Computed values

low-density amorphous InGaZnO₄ (5.53 g/cm³), O atom (bonded to 2 Ga and 1 Zn; 2.67 Å from the defect) at an O vacancy (charge +2; the missing O was bonded to 2 In and 1 Zn; nearest metals Zn at 2.8 Å, In at 2.9 Å, Zn at 3.2 Å, In at 3.3 Å and Ga at 3.6 Å) by LAK on r2SCAN geometries (remark: such values missed their lab check; a learned potential made the glass) → quadrupole coupling C_Q of ¹⁷O 4.62 MHz